Computed values

Calculations on the (120) face of calcium metagermanate perovskite [Pnma] with r2SCAN yield a valence band maximum below the vacuum level of 6.84 eV.